We ran r2SCAN meta-GGA on an O atom (bonded to 1 In, 1 Ga and 1 Zn; 2.51 Å from the defect) at interstitial H (charge -1; as H on metal; nearest metals Zn at 1.7 Å, Ga at 1.7 Å, Zn at 2.9 Å, Zn at 3.0 Å and In at 3.3 Å) in amorphous mixed oxide of indium, gallium and zinc in the atomic proportions 1:1:2 (remark: such values missed their lab check; a learned potential made the glass; usually not the lowest form at this charge; includes a lasting rearrangement of the glass) and found that its quadrupole coupling C_Q of ¹⁷O is 6.04 MHz and its field-gradient asymmetry η is 0.20.
When Cu on Te's site in free-standing monolayer 2H-MoTe2 is calculated with HSE06 hybrid DFT (remark: a lower bound, as the guest's own compounds aren't counted; not checked against measurements), the formation energy when neutral (Mo-rich, with Cu from fcc Cu) is 2.20 eV and the formation energy when neutral (Te-rich, with Cu from fcc Cu) is 2.70 eV.
When one Pt atom on free-standing monolayer 1T-PtSe2 with two Se vacancies, one in each face and as close as they can be (where it lands) is calculated with r²SCAN+rVV10 (remark: this method missed its lab check), the distance from the sheet's mid-plane is 1.40 Å.
We ran r²SCAN+rVV10 on rescaled rev-vdW-DF2 geometries on Mg in place of one Cu atom 4.1 Å below the Cu(111) surface (remark: the same calculation in rev-vdW-DF2 missed its lab check on pure metals) and found that its substitution energy (Mg taken from solid Mg, Cu returned to solid Cu) is 0.09 eV.
We ran PBE0-D3(BJ) on the gas-phase reaction TaMe5 + H2S → TaMe4(SH) + CH4 (remark: not checked against measurements) and found that its reaction enthalpy at 298 K is -128.6 kJ/mol and its reaction entropy at 298 K and 1 bar is 4 J/(mol K).
We ran CCSD(T)//PBE0-D3(BJ) on the gas-phase reaction SiMe3Br → SiMe2Br + Me and found that its bond dissociation enthalpy at 298 K is 384.3 kJ/mol.
When NI⁺ formation from gas-phase NOI (e⁻ + NOI → NI⁺ + O + 2e⁻) is calculated with PBE0-D3(BJ)//ωB97X-D3(BJ) (remark: not checked against measurements), the thermochemical threshold energy at 0 K is 15.33 eV.
We ran HSE06-D3(BJ)//r²SCAN+rVV10 on the reaction H* + H* → H2(g) (recombinative desorption) at neighbouring atoms of two dimers in one row (Si-H and Si-H) on otherwise clean Si(001)-2×1 with one Sn atom in the nearest like top site not bonded to the site (2.36 nm² cell) (remark: r2SCAN+rVV10 missed its lab check on barriers; a bare dimer is flat rather than buckled in some state) and found that its activation barrier is 2.22 eV and its reverse barrier (from the adsorbed products) is 0.12 eV.
When the reaction N-H* + Ru(tmm)(CO)3 → N-Ru(CO)3(tmm·H)* (Ru(tmm)(CO)3 = tricarbonyl(trimethylenemethane)ruthenium) at a full inhibitor layer of acetylacetone (enol) (bound by Hacac + NH2* → C5H7O2* + NH3; 3.4 per nm²), less one molecule per cell, on non-crystalline Si3N4 with 4.3 surface NH2 and 4.3 surface NH per square nanometer (1.16 nm² cell) is calculated with r²SCAN+rVV10 (remark: not checked against measurements; its edge-sharing tetrahedra may be unusually reactive; one patch of a glass that a learned potential made; the slab has a lower form), the transition-state energy (relative to the separated reactants) is 2.10 eV, the activation barrier (from the adsorbed state) is 2.75 eV and the shift of the transition-state energy by the inhibitor (inhibited less uninhibited surface, each at its best site) is 1.72 eV.
We ran DFT-LDA on Sc-doped wurtzite GaN with Sc on 50% of cation sites ((0001) film at 0% biaxial strain, one quasi-random Ga24Sc24N48 cell, uniform polarization reversal through the layered hexagonal structure) (remark: the same calculation in r2SCAN+rVV10 missed its lab check; real films switch at far lower fields) and found that its intrinsic coercive field from the path's steepest slope (forward) is 14.0 MV/cm and its intrinsic coercive field from the path's steepest slope (backward) is 13.9 MV/cm.
When an In atom (neighbours O at 2.03, 2.05, 2.08, 2.11 and 2.54 Å; nearest metal Zn at 3.05 Å; 3.33 Å from the defect) at an O vacancy (charge +1; the missing O was bonded to 3 In and 1 Zn; nearest metals In at 1.6 Å, In at 2.0 Å, In at 2.8 Å, Zn at 2.8 Å and Zn at 3.3 Å) in amorphous InGaZnO4 of low density (5.24 g/cm³) is calculated with HSE06 on r²SCAN geometries (remark: not checked against measurements; a learned potential made the glass; this method's Ga and In couplings were 30 to 70% too small in two measured radicals; the isotropic part lacks core polarization; this form is never the stable one in HSE06), the isotropic ¹¹⁵In hyperfine coupling is 46.7 MHz, the principal ¹¹⁵In hyperfine value (smallest in size) is 44.2 MHz, the principal ¹¹⁵In hyperfine value (middle in size) is 44.6 MHz and the principal ¹¹⁵In hyperfine value (largest in size) is 51.1 MHz.
When an In atom (bonded to 5 O; 2.94 Å from the defect) at an O vacancy (charge +2; the missing O was bonded to 2 In and 1 Ga; nearest metals Ga at 2.0 Å, In at 2.0 Å, In at 2.9 Å, In at 3.4 Å and Ga at 3.5 Å) in amorphous mixed oxide of indium, gallium and zinc in the atomic proportions 1:2:1 is calculated with r2SCAN meta-GGA (remark: not checked against measurements; a learned potential made the glass; includes a lasting rearrangement of the glass; without the cell's charged background, about 0.2 eV higher per unit of positive charge; with the core hole its sign may differ), the initial-state In 1s binding-energy shift (relative to its element's mean in the defect-free film) is -0.19 eV and the initial-state In 1s binding-energy shift (relative to the same atom without the defect) is -0.13 eV.
We ran harmonic transition-state theory on optB88-vdW//rev-vdW-DF2 on Al(CH3)3Cl* dissociation into Al(CH3)2Cl* and CH3* on W(110) (remark: the same calculation in rev-vdW-DF2 missed its lab check on barriers; the barrier may be far too high, as the path may not begin at the reactant's lowest pose; the path may not begin at the reactant's pose) and found that its log10 of the backward rate constant in s⁻¹ (300 °C, per site at unit coverages) is -0.9.
We ran r²SCAN-D4//ωB97X-D3(BJ) on dissociative ionization of gaseous Fe(CO)4(PH3) to Fe(CO)4⁺ + PH3 + 2e⁻ by electron impact (remark: not checked against measurements; the double hybrid and the other functionals disagree; a ground state's spin is unsure) and found that its thermochemical threshold energy at 0 K is 9.28 eV.
We ran r2SCAN meta-GGA on C in hcp Ru at the symmetric tilt grain boundary with boundary plane (11-24) and rotation axis [1-100] (one solute atom per 0.65 nm²) (remark: this method missed its lab check) and found that its segregation energy from an interstitial site in bulk Ru (negative if bound) (most stable site) is -1.43 eV.
We ran optB88-vdW//rev-vdW-DF2 on the reaction Si2H6* → SiH3SiH2* + H* on Si-terminated CoSi2(111) precovered with 5.4 SiCl per nm² (1.12 nm² cell) (remark: the same calculation in rev-vdW-DF2 missed its lab check on clean surfaces' barriers) and found that its activation barrier from the adsorbed reactant is 0.79 eV, its reverse activation barrier from the separately adsorbed products is 1.21 eV and its energy of the transition state relative to the gas-phase reactant is 0.16 eV.
When the gas-phase reaction LiI → Li + I is calculated with PBE0-D3(BJ), the Li-I distance to the leaving ligand in the reactant is 2.391 Å, the total Wiberg-Mayer bond order to the leaving ligand is 0.41, the relaxed force constant of the bond that breaks is 97 N/m, the Bader charge on the leaving ligand in the reactant is -0.91 e and the electronic dissociation energy to unrelaxed fragments is 359 kJ/mol.
We ran LAK with a full core hole on r²SCAN geometries on an O atom (of a hydroxyl; neighbours Zn at 2.16 Å (which has 4 O), In at 2.25 Å (5 O), Zn at 2.26 Å (5 O); H at 0.974 Å; 0.97 Å from the defect) at interstitial H (charge +1; as a hydroxyl; nearest metals Zn at 2.2 Å, Zn at 2.3 Å, In at 2.7 Å, In at 2.8 Å and Zn at 2.9 Å) in amorphous In-Zn oxide (In:Zn = 1:3) (1 eV broadening, energy scale calibrated to ZnO's measured peak) (remark: not checked against measurements; a learned potential made the glass) and found that its peak cross-section of the O K-edge absorption (1st of 2 peaks) is 1.59 Mb and its peak cross-section of the O K-edge absorption (2nd of 2 peaks) is 0.89 Mb.
When the reaction [C4H9O3P]H* + Ru(EtCp)(dmpd) → [C4H9O3P]Ru(EtCp)* + Hdmpd (Ru(EtCp)(dmpd) = (2,4-dimethylpentadienyl)(ethylcyclopentadienyl)ruthenium) at a full inhibitor layer of butylphosphonic acid (bound by BuPO3H2 + OH* → PC4H10O3* + H2O; 3.4 per nm²) on amorphous SiO2 with 4.1 OH/nm² (1.45 nm² cell) is calculated with r²SCAN+rVV10 (remark: an unconfirmed saddle; one patch of a glass that a learned potential made; the slab has a lower form), the reacting H-C distance at the transition state is 2.09 Å, the reacting Ru-O distance at the transition state is 2.46 Å, the reacting O-H distance at the transition state is 0.99 Å, the reacting Ru-C distance at the transition state (shortest of 5) is 2.14 Å and the reacting Ru-C distance at the transition state (longest of 5) is 3.59 Å.
When HCl_ads on cobalt (0001) is calculated with r²SCAN+rVV10//rev-vdW-DF2 (remark: the same calculation in rev-vdW-DF2 missed its lab check on binding energies), the harmonic free energy of adsorption at 10 Pa (200 °C) is 0.63 eV, the harmonic free energy of adsorption at 10 Pa (300 °C) is 0.82 eV and the harmonic free energy of adsorption at 10 Pa (400 °C) is 1.00 eV.
When the gas-phase oxidative addition Ru(CH3)Cp(CO) + NH3 → RuH(CH3)(NH2)Cp(CO) is calculated with PBE0-D3(BJ)//ωB97X-D3(BJ) (remark: the same calculation in ωB97M-V missed its lab check on transition metals' reaction enthalpies; a species has a lower, rearranged form), the reaction enthalpy at 298 K is 13.0 kJ/mol.
We ran HSE06 hybrid DFT on antisite nitrogen on the aluminum sublattice in w-AlN (in its lowest form at each charge) (remark: not checked against measurements) and found that its change in formation energy at a hydrostatic volume change of -1.5% (charge 0) is -126 meV, its change in formation energy at a hydrostatic volume change of +1.5% (charge 0) is 115 meV, its change in formation energy at -2% biaxial strain in the (001) plane (charge 0) is -169 meV, its change in formation energy at +2% biaxial strain in the (001) plane (charge 0) is 76 meV, its change in formation energy at -1% strain under uniaxial stress along [100] in the most favourable orientation (charge 0) is -122 meV and its change in formation energy at +1% strain under uniaxial stress along [100] in the most favourable orientation (charge 0) is -31 meV.
When monolayer SnS2 on a polar monolayer of α-In2Se3-type Ga2Se3 (1×1 on 1×1 cells, the polar layer strained to fit, the polar layer's dipole towards SnS2, which lies on its fourfold side) is calculated with rev-vdW-DF2 with spin-orbit coupling (remark: not checked against measurements; rough, as the gap is nearly or fully closed), the conduction band offset (SnS2's edge minus the polar layer's) is -0.959 eV and the conduction band edge of SnS2 relative to the vacuum below the polar layer is -5.885 eV.
We ran rev-vdW-DF2 on bond cleavage in Mo(NH2)(CO)3* yielding Mo(NH)(CO)3* and H* on the Mo/N-terminated (001) facet of β-phase Mo2N (remark: this method puts whole depositions too far uphill) and found that its reaction energy (each species adsorbed separately) is -0.12 eV.